Computed values

| compound | symmetry | case | theory | result | expt. |
|---|---|---|---|---|---|
| tetragonal Ti5Mo3 | P4/mmm, no. 123 | uniaxially strained by -2.25% along [001] | DFT-PBEsol | D(E) averaged from about 0.2 eV below to about 0.2 eV above E_F 1.559 states/eV per atom; energy relative to the unstrained structure 2.439 meV atom⁻¹; longitudinal stress in uniaxial tension (+) or compression (−) -2.436 GPa | - |
| HfFe4Al | F-43m | spins parallel | DFT (LDA) | D(E) averaged from about 0.2 eV below to about 0.2 eV above E_F 0.786 states/eV per atom; DOS spin polarization near E_F 1.43 %; largest single-site spin moment (m_max) 1.486 Bohr magnetons | - |
| rhombohedral Bi4SeS2 | R-3m, no. 166 | - | optB86b-vdW | D(E) averaged from about 0.2 eV below to about 0.2 eV above E_F 0.168 states/eV per atom | - |
| cubic UAs (uranium arsenide) | Pm-3m, no. 221 | - | DFT (LDA) | D(E) averaged from about 0.2 eV below to about 0.2 eV above E_F 2.899 states/eV per atom; average Fermi velocity 1.412 10⁵ m/s; DOS spin polarization near E_F 75.65 %; largest single-site spin moment (m_max) 1.938 Bohr magnetons | UAs (Fm-3m): ordered moment = 2.25 μB (for U, low-temperature ordered state) |
| tetragonal Fe2Co5Ni2Si | P4/mmm, no. 123 | - | DFT (r2SCAN) | D(E) averaged from about 0.2 eV below to about 0.2 eV above E_F 1.741 states/eV per atom | - |
| tetragonal Au2Ag2Ga | P4/mbm, no. 127 | uniaxially strained by -2% along [110] | optB88-vdW | D(E) averaged from about 0.2 eV below to about 0.2 eV above E_F 0.301 states/eV per atom | - |
| Zr2S | P63/mmc | - | HSE12s | D(E) averaged from about 0.2 eV below to about 0.2 eV above E_F 0.328 states/eV per atom | - |
| orthorhombic Ti2Mo2CN | Imm2, no. 44 | (100)-plane biaxial strain: -3% | DFT (r2SCAN) | D(E) averaged from about 0.2 eV below to about 0.2 eV above E_F 0.803 states/eV per atom; energy relative to the unstrained structure 20.19 meV atom⁻¹; direction-averaged in-plane stress σ_ip (positive for tension) -8.172 GPa | - |